First-principles data

crystal & symmetry & system & method & remark & result & measured \\
\hline
Hf-Pd-Cu-In compound HfPdCuIn & F-43m & (110)-oriented surface, thickness t = 9.1 Å & HSE06 & - & electron work function 4.25 eV & - \\
Sc4Ru2PdGa & R-3m & (11-20) surface, 4.5 Å film & r²SCAN & - & N(E) within ~0.2 eV of EF 0.763 states/eV per atom & - \\
(110)-oriented Sn surface & Pa-3 & thickness t = 8.5 Å & r²SCAN & doubtful: the cells may differ in a second way, such as a distortion that only some of them made, so their differences needn't come from the stated change & surface energy per unit area 0.38 J/m² & Sn (I41/amd): mean surface energy 0.69 J/m² \\
Zr-Ti-Nb compound ZrTi2Nb6 & C2/m & (110)-oriented surface, thickness t = 8.3 Å & EV93 & - & electron work function 3.29 eV & - \\
Lu4S5O3 & Cm & - & HSE06 & doubtful: the cell and its end members may not have kept one structure & enthalpy of mixing ΔH_mix from the C2/m end members LuO2 and LuS2 80.22 meV per atom & - \\
indium iodide InI2 & - & (001) thin film, thickness ≈ 11 Å, Br substituted for the outermost I & PBEsol & - & valence band maximum below the vacuum level 6.10 eV & - \\
barium zirconium oxide BaZrO3 & I4/mcm & Au replacing Zr (Au_Zr), substitution level 1/8 & r²SCAN & doubtful & total spin magnetic moment of the cell 0.111 μB; largest on-site spin moment 0.052 μB & - \\
Cu-Sn-Bi compound CuSnBi & F-43m & neutral antisite Bi on the Cu sublattice (Bi_Cu), 24-atom cell, μi = μi(pure element) & r²SCAN & - & E_form 1.50 eV & - \\